crystal & case & functional & remark & ¹³⁹La Fermi contact hyperfine coupling [MHz] & anisotropic HF constant b of ¹³⁹La (defined by A∥ = a + 2b) [MHz] \\
\hline
A-type La₂O₃ & Co incorporated on the La sublattice (Co_La), charge -2, spin 1, about C1 symmetry, nucleus: La with 7 O at 2.38 to 2.76 Å, 4.78 Å from the atom with the most spin & PBEsol on HSE06 geometries & hardly checked against measurements for such a metal; the isotropic part lacks core polarization & 8.05 & 1.48 \\